According to HSE06, the rubidium thallium indium selenide RbTlIn2Se2 [P-1, #2] (remark: doubtful: the cell and its end members may not have kept one structure) has an energy of mixing from RbInSe and TlInSe in the Cmcm structure of -9.016 meV/atom.